Calculated properties

r2SCAN+rVV10 predicts that Tm3Sb (P42/n) has an absorption of a small sphere in water (400 to 700 nm) of 21 μm²/μm³ and an absorption of a small sphere in water (700 to 1350 nm) of 6.9 μm²/μm³. DFT-r2SCAN predicts that Al3RuMg2 (P63/mmc) has an absorption of a small sphere in water (400 to 700 nm) of 14 μm²/μm³ and an absorption of a small sphere in water (700 to 1350 nm) of 5.1 μm²/μm³. DFT-r2SCAN gives TaZr2ScC4 (P2/m) an absorption of a small sphere in water (400 to 700 nm) of 15 μm²/μm³ and an absorption of a small sphere in water (700 to 1350 nm) of 6.4 μm²/μm³. DFT-r2SCAN predicts that Hg2ZrMg (P4/mmm) has an absorption of a small sphere in water (400 to 700 nm) of 11 μm²/μm³ and an absorption of a small sphere in water (700 to 1350 nm) of 6.5 μm²/μm³. DFT-r2SCAN predicts that La2CuAu3Ge4 (P-4m2) has an absorption of a small sphere in water (400 to 700 nm) of 15 μm²/μm³ and an absorption of a small sphere in water (700 to 1350 nm) of 6.5 μm²/μm³. DFT-r2SCAN predicts that KCu4As2 (R-3m) has an absorption of a small sphere in water (400 to 700 nm) of 14 μm²/μm³ and an absorption of a small sphere in water (700 to 1350 nm) of 9.8 μm²/μm³. DFT-r2SCAN gives Al2Fe4C (I41/amd) an absorption of a small sphere in water (400 to 700 nm) of 14 μm²/μm³ and an absorption of a small sphere in water (700 to 1350 nm) of 5.2 μm²/μm³. DFT-r2SCAN predicts that TiHfAs2 (R3m) has an absorption of a small sphere in water (400 to 700 nm) of 12 μm²/μm³ and an absorption of a small sphere in water (700 to 1350 nm) of 5.2 μm²/μm³. r2SCAN+rVV10 predicts that Y8P3Te3S (R-3m) has an absorption of a small sphere in water (400 to 700 nm) of 18 μm²/μm³ and an absorption of a small sphere in water (700 to 1350 nm) of 14 μm²/μm³. DFT-r2SCAN predicts that InZn5 (P4/mmm) has an absorption of a small sphere in water (400 to 700 nm) of 4.9 μm²/μm³ and an absorption of a small sphere in water (700 to 1350 nm) of 0.59 μm²/μm³. DFT-r2SCAN predicts that Ga2Rh2Mg3 (R-3m) has an absorption of a small sphere in water (400 to 700 nm) of 20 μm²/μm³ and an absorption of a small sphere in water (700 to 1350 nm) of 5.6 μm²/μm³. DFT-r2SCAN gives SrCd2Ge2 (I4/mmm) an absorption of a small sphere in water (400 to 700 nm) of 11 μm²/μm³ and an absorption of a small sphere in water (700 to 1350 nm) of 5.5 μm²/μm³.